Calculated properties

Task: estimate the r²SCAN+rVV10 result for Pt2Te in Cmcm.
Answer: energy cost of exfoliation per unit area (ΔE_exf) 36.6 meV/Å², E_exfol/atom 95 meV atom⁻¹, N(E_F) of the monolayer 0.65 per eV per atom, single-layer work function Φ 3.89 eV and monolayer thickness t (top to bottom atomic plane) 5.58 angstrom

Q: What does r²SCAN+rVV10 give for chromium tantalum sulfide (Cr2TaS6) in No. 12?
A: The energy cost of exfoliation per unit area (ΔE_exf) is 20.3 meV/Å², the E_exfol/atom is 65 meV atom⁻¹, the exfoliation energy relative to a lower-energy bulk stacking is 22.3 meV/Å², the N(E_F) of the monolayer is 0.31 per eV per atom and the single-layer work function Φ is 6.27 eV.

Task: estimate the r²SCAN+rVV10 result for PdTeBr2 in P-1.
Answer: energy cost of exfoliation per unit area (ΔE_exf) 19.1 meV/Å², E_exfol/atom 66 meV atom⁻¹ and monolayer ionization potential 6.59 eV

Task: estimate the r²SCAN+U+rVV10 result for manganese tin chloride (MnSnCl4) in No. 31.
Answer: energy cost of exfoliation per unit area (ΔE_exf) 16.3 meV/Å², E_exfol/atom 98 meV atom⁻¹, exfoliation energy E_exf with the layer frozen at its bulk geometry 19.7 meV/Å² and monolayer ionization potential 6.99 eV